Computed values

formula	system	functional	remark	result
O-terminated TiN(111) with 1 ML O on the sites of the next N layer and H on 1/3 of the O atoms	reaction Mo(PhEt)2 → MoC8H10(H)* + C8H10* (addition of the surface's O-H to its PhEt ligand and its Mo, with what it took from the surface in brackets, in which further bonds part too; Mo(PhEt)2 = bis(ethylbenzene)molybdenum), A = 1.62 nm² per cell	r²SCAN+rVV10	not checked against measurements	annealed-surface reaction energy, separated reactants to adsorbed products -1.37 eV
methylated amorphous SiO2 (a model of SiOCH), with 2.8 Si-CH3 and 1.4 OH per nm²	tricarbonyl(trimethylenemethane)ruthenium adsorbed on a full inhibitor layer of 1,3-diisopropylimidazol-2-ylidene (bound by IiPr + H* → C9H17N2*; 0.7 per nm²), 1.45 nm² cell	r²SCAN+rVV10	not checked against measurements; one patch of a glass that a learned potential made; the slab may have a lower form	energy change on adsorption of the intact molecule (negative if bound) -0.55 eV
clean copper (111) surface	reaction [C4H7O2]* + HfCl4 → Cl* + [C4H7O2]HfCl3* at a full inhibitor layer of butanoic acid (bound by nPrCOOH → C4H7O2* + ½ H2; 6.1 per nm²), A = 1.48 nm² per cell	optB88-vdW//r²SCAN+rVV10	not checked against measurements	ΔE_r for forming the adsorbed products from the non-interacting reactants 0.23 eV
amorphous HfO₂ with 6.7 OH per 100 Å² of surface	tetraisopropoxohafnium adsorbed on a full inhibitor layer of aniline (bound by aniline + OH* → C6H6N* + H2O; 4.2 per nm²), less one molecule per cell,, A = 1.19 nm² per cell	transition-state theory on rev-vdW-DF2//r²SCAN+rVV10	not checked against measurements; crowded by its periodic images; one patch of a glass that a learned potential made; with estimated vibrations	Arrhenius activation energy for molecular desorption (250 °C) 0.81 eV; common logarithm of k_des in s⁻¹ for the molecularly adsorbed species leaving intact at 150 °C 10.2; common logarithm of k_des in s⁻¹ for the molecularly adsorbed species leaving intact at 250 °C 12.0
amorphous Si3N4 with 4.3 NH2 and 4.3 NH per nm², carrying the product of RuCpEt(CO)2 → RuC9H10O2* (with new covalent bonds)	reaction Ru(C5H5)Et(CO)2* + H2 → RuHEt(CO)2* + CpH, A = 1.16 nm² per cell	rev-vdW-DF2//r²SCAN+rVV10	not checked against measurements; its edge-sharing tetrahedra may be unusually reactive; one patch of a glass that a learned potential made; the reference surface relaxed to a lower form; the slab has a lower form	barrier height measured from the adsorbed state 1.77 eV; ΔE‡ relative to the separated reactants 1.69 eV; ΔE_r for forming the adsorbed products from the non-interacting reactants 1.15 eV; ΔE_r for non-interacting reactants going to non-interacting products 1.87 eV; E_des of the gaseous product 0.73 eV
amorphous Al₂O₃ with 7.2 OH per 100 Å² of surface	H2 adsorbed on a full inhibitor layer of trimethoxy(phenyl)silane (bound by SiPh(OMe)3 + H* → SiC8H11O2* + CH4O; 1.8 per nm²), 1.11 nm² slab cell, gas phase at 10 Pa	transition-state theory on rev-vdW-DF2//r²SCAN+rVV10	r2SCAN+rVV10 missed its lab check on layers' densities and losses; one patch of a glass that a learned potential made; the slab has a lower form	base-10 logarithm of the equilibrium fractional coverage of the intact adsorbate at 250 °C, without reactions -8.6
bare Ru(0001)	reaction [C5H14NSi]* + RuCpEt(CO)2 → Et* + [C5H14NSi]Ru(C5H5)(CO)2* (RuCpEt(CO)2 = dicarbonyl(cyclopentadienyl)(ethyl)ruthenium) at a full inhibitor layer of (dimethylamino)trimethylsilane (bound by SiMe3(NMe2) → SiC5H14N* + ½ H2; 1.9 per nm²), 1.57 nm² cell, gas at 10 Pa	transition-state theory on rev-vdW-DF2//r²SCAN+rVV10	not checked against measurements; from a constrained structure, not a true saddle; with estimated vibrations	log10 k_fwd (k_fwd in s⁻¹, adsorbed reactant) at 250 °C -21.0
clean tungsten (110) surface	reaction HfI4 → HfI3* + I* at a full inhibitor layer of aniline (bound by aniline → C6H6N* + ½ H2; 2.7 per nm²), A = 1.48 nm² per cell	r²SCAN+rVV10	-	Bader charge of the reacting Hf atom at the transition state 2.14 e; Bader charge of the reacting I atom at the transition state -0.56 e
bare Ru(0001) vs. a-TiO₂ (4.1 OH/nm²)	initial uptake of bis(2,4-dimethylpentadienyl)ruthenium with no inhibitor, precursor gas at 10 Pa	transition-state theory on rev-vdW-DF2//r²SCAN+rVV10 (no better than guessing on published processes)	this method missed its lab check on sticking probabilities; first steps on ideal surfaces, not a film's selectivity; one patch of a glass that a learned potential made; this approach missed its lab check on selectivity; uptake on Ru(0001) may be too high; uptake on TiO2 may be too high	log10 of the Ru(0001)/TiO₂ uptake rate ratio at 150 °C 2.6; log10 of the Ru(0001)/TiO₂ uptake rate ratio at 250 °C 2.8; log10 of the Ru(0001)/TiO₂ uptake rate ratio at 350 °C 3.3
bare c-TaN(100) (distorted)	reaction MoCl5 → MoCl4* + Cl* at a full inhibitor layer of pyridine (bound by pyridine → C5H4N* + ½ H2; 5.2 per nm²), 1.54 nm² slab cell, gas phase at 10 Pa	transition-state theory on optB88-vdW//r²SCAN+rVV10	not checked against measurements; each molecule is taken to wait as the bound ion; from a constrained structure, not a true saddle; its electronic state is in doubt; the adsorbed precursor is ionized, so this holds only at about one per cell; the ideal slab's distortion is peculiar to this cell; the reference layer relaxed to a lower form; with estimated vibrations	Arrhenius E_a of the reaction from the adsorbed state at 400 °C 1.22 eV; log10 k_fwd (k_fwd in s⁻¹, adsorbed reactant) at 400 °C 1.3; log10(forward TOF / s⁻¹) at 400 °C, without the back reaction 1.3